Calculated properties

We ran HSE06 on a neutral tin-on-magnesium antisite (SnMg) (13-fold site) in CoMg6Sn2 in P-62m, No. 189 (27-atom simulation cell, with respect to the elemental phases) (remark: doubtful: it includes the strain energy of another functional's geometry) and found that its formation energy is -1.1 eV. When a neutral vacant selenium site (VSe) (6-fold site) in Ba3La3MgSe8 in R-3m, No. 166 (30-atom simulation cell, with respect to the elemental phases) is calculated with r2SCAN, the formation energy is 5.3 eV. We ran r2SCAN+SOC on a neutral nitrogen interstitial (N_i) in NTiZr in C2/m, No. 12 (36-atom simulation cell, with respect to the elemental phases) (remark: doubtful: it includes the strain energy of another functional's geometry) and found that its formation energy is -3.8 eV. We ran r2SCAN+D3(BJ) on a neutral oxygen interstitial (O_i) in GaIrO4 in I4_1md, No. 109 (24-atom simulation cell, with respect to the elemental phases) and found that its formation energy is 3.3 eV. We ran r2SCAN on a neutral vacant phosphorus site (VP) (site 2 of 6) in AlIn3NP3 in R3m, No. 160 (48-atom simulation cell, with respect to the elemental phases) and found that its formation energy is 4.0 eV. We ran PBEsol on a neutral vacant nitrogen site (VN) in Ge2N4Sn in Fd-3m, No. 227 (28-atom simulation cell, with respect to the elemental phases) and found that its formation energy is 1.8 eV. We ran SevenNet-0 (machine-learned potential) on a neutral germanium interstitial (Ge_i) in Al2GeMgN4 in Pm, No. 6 (32-atom simulation cell, with respect to the elemental phases) and found that its formation energy is 6.6 eV. We ran HSE06 on a neutral silver-on-copper antisite (AgCu) in AgBiCu2F8 in I422, No. 97 (24-atom simulation cell, with respect to the elemental phases) (remark: doubtful: it includes the strain energy of another functional's geometry) and found that its formation energy is 2.3 eV. When a neutral vacant germanium site (VGe) in CoGe2Si2W in P4/mmm, No. 123 (24-atom simulation cell, with respect to the elemental phases) is calculated with PBEsol, the formation energy is -0.7 eV. When a neutral Ga-on-As antisite (site 3 of 5) in Ga7PAs5Sb in Cm (42-atom cell, from the pure elements) is calculated with r2SCAN (remark: doubtful), the formation energy is 2.2 eV. When a neutral In vacancy in YInSe3 in R-3 (30-atom cell, from the pure elements) is calculated with r2SCAN, the formation energy is 4.9 eV. When a neutral gold interstitial (Au_i) in AuCdKSe2 in P-1, No. 2 (30-atom simulation cell, with respect to the elemental phases) is calculated with PBEsol, the formation energy is 1.6 eV. When a neutral gallium interstitial (Ga_i) in AlBaGaS4 in P4/nbm, No. 125 (28-atom simulation cell, with respect to the elemental phases) is calculated with r2SCAN+D3(BJ), the formation energy is 2.1 eV. We ran PBEsol on a neutral vacant aluminum site (VAl) in AlAsCa2Ge in P-1, No. 2 (30-atom simulation cell, with respect to the elemental phases) and found that its formation energy is 1.7 eV. We ran HSE06 on a neutral O vacancy (site 2 of 2) in LuGe2TaO8 in I-4 (24-atom cell, from the pure elements) and found that its formation energy is 3.8 eV. When a neutral I vacancy in Cu4I3Cl in P-43m (32-atom cell, from the pure elements) is calculated with PET-OMAD-S (machine-learned potential), the formation energy is 1.9 eV.